Calculated properties

We ran r2SCAN with HSE06 band edges + a polaron self-interaction correction on P at an interstitial site in rhombohedral LN [R3c] (remark: a lower state may be missing; such peaks were too low in GaN) and found that its peak emission energy Eem for hole capture at charge +2 (if radiative) is 3.64 eV.
When Ir lattice-matched in-plane to an Rh(111) substrate is calculated with RPBE (remark: the same calculation in r2SCAN+rVV10 missed its lab check on wetting), the ΔE per atom for adding monolayer 1 from unstrained bulk metal (< 0 for wetting) is 0.06 eV, the incremental formation energy per atom of layer 2 vs. unstrained bulk metal is 0.02 eV, the incremental formation energy per atom of layer 3 vs. unstrained bulk metal is 0.00 eV, the change in surface free energy from the first ML at 0 K, with the metal chemical potential set to the bulk metal is 0.14 J/m², the energy released per atom on forming the first monolayer from free gas-phase atoms (positive if exothermic) is 6.47 eV and the E_buried − E_overlayer per film atom, for the first monolayer under the top substrate layer is -0.09 eV.
When the reaction RuO4 → RuO4* (in which the surface's Si-N bond parts) on amorphous Si3N4 with 4.3×10¹⁴ cm⁻² NH2 and 4.3×10¹⁴ cm⁻² NH (in-plane cell area 1.16 nm²) is calculated with rev-vdW-DF2//r2SCAN+rVV10 (remark: r2SCAN+rVV10 missed its lab check on barriers; an electron probably moves on adsorption; an unconfirmed saddle; its edge-sharing tetrahedra may be unusually reactive; its electronic state is in doubt; one patch of a glass that a learned potential made; the slab has a lower form), the barrier height measured from the adsorbed state is 1.03 eV.
When a single Si adatom on θ-TaN(0001), with a full layer of NH in the places of the next N is calculated with transition-state theory on rev-vdW-DF2 (remark: the same calculation in r2SCAN+rVV10 missed its lab check on barriers; an idealized termination; the prefactor is assumed, and may be tenfold off), the jump rate per path along the easiest diffusion direction at 25 °C is 19 s⁻¹, the jump rate per path along the easiest diffusion direction at 100 °C is 4900 s⁻¹, the jump rate per path along the easiest diffusion direction at 250 °C is 3e+06 s⁻¹ and the jump rate per path along the easiest diffusion direction at 400 °C is 1.1e+08 s⁻¹.
When As at an interstitial site in cubic dysprosia is calculated with DFT (r2SCAN), the nearest-neighbor As-O distance (charge state +5) is 1.87 Å, the nearest-neighbor As-O distance (charge state +3) is 1.81 Å, the nearest-neighbor As-O distance (charge state -1) is 1.98 Å and the nearest-neighbor As-Dy distance (charge state -3) is 2.52 Å.
We ran r2SCAN on HSE06 geometries on antisite Ga on the Zn sublattice next to a Zn-site vacancy in InGaZnO4 (IGZO) [P2/m] (Ga and Zn ordered in rows, charge 0, spin 1/2, about Cs symmetry, nucleus: In with 6 O at 2.12 to 2.22 Å, 2.22 Å from the atom with the most spin) (remark: this charge is never the stable one; the isotropic part lacks core polarization) and found that its isotropic part of the ¹¹⁵In hyperfine interaction is -151 MHz and its axial hyperfine parameter b for indium-115 (with A∥ = a + 2b) is 0.51 MHz.
We ran LAK + Boltzmann transport with a constant mean free path on CdLa2Rh2 [P4/mbm] (cell and coordinates from the r²SCAN meta-GGA) (remark: the same calculation in r2SCAN missed its lab check) and found that its single-band carrier concentration at 295 K from the absolute value of the mean RH is 1.54 ×10²² cm⁻³ and its Hall mobility per nm of mean free path at 295 K is 1.72 cm²/Vs.
We ran rev-vdW-DF2 on B in place of one Al atom 4.2 Å below the Al/Ni-terminated NiAl(110) surface (remark: this method missed its lab check on pure metals) and found that its substitution energy of B for Al (B referenced to gas-phase BH3 minus 3/2 H2, Al to solid Al) is 1.03 eV.
When CH3CHO adsorbed on the W(110) surface is calculated with rev-vdW-DF2 (remark: this method missed its lab check), the ΔE_ads (negative for stable adsorption) is -2.22 eV and the energy of formation from CH4(g), H2O(g) and H2(g) is 0.33 eV.
When the gas-phase reaction Ru(C2H5)Cp(CO)2 → RuHCp(CO)2 + C2H4 is calculated with PBE0-D3(BJ) (remark: the same calculation in ωB97M-V missed its lab check on main-group barriers; a bond opens before this saddle, over an unknown barrier), the ΔH‡ at 298 K for one step is 199.5 kJ mol⁻¹ and the single-step activation entropy at 298 K and 1 bar is 2 J/(mol K).
We ran optB88-vdW//rev-vdW-DF2 on Co(CH2CCH2)(CO)3* → Co(CH2CCH2)(CO)2* + CO* on Co(0001) (remark: this method puts whole depositions too far uphill) and found that its ΔE_rxn (species adsorbed separately) is -0.14 eV.
We ran DD-RSH-CAM on Ag at an interstitial site in h-boron nitride (remark: a lower state may be missing; a charge may not be stable; this method missed its lab check on levels) and found that its zero-phonon line (ZPL) for hole capture at q = 0 is 5.15 eV, its structural relaxation energy after a defect of charge 0 captures a hole is 0.86 eV, its ⟨ħω⟩ (h⁺ capture, initial q = 0) is 93 meV, its classical activation barrier to radiationless hole capture at a centre of charge 0 is 5.37 eV, its peak emission energy Eem for hole capture at charge 0 (if radiative) is 4.29 eV and its full width at half maximum of the emission band at 300 K for hole capture at charge 0 is 0.68 eV.